## Au₅In₂Sn₂ (P3̄m1), at 1 GPa
DFT (PBEsol) results
remark: doubtful
c-axis lattice parameter: 11.73 Å
d_max from Au to its first coordination shell: 2.866 Å

## NbNi8 (I4/mmm), +1.5% biaxial strain in the (100) plane
DFT (PBEsol) results
c-axis lattice parameter: 3.595 Å
density: 9.248 g/cm^3
average nearest-neighbor distance: 2.442 Å
distance from niobium to the closest atom in its first coordination shell: 2.490 Å
d_max from Nb to its first coordination shell: 2.553 Å
lattice strain perpendicular to the (100) planes: -1.104 %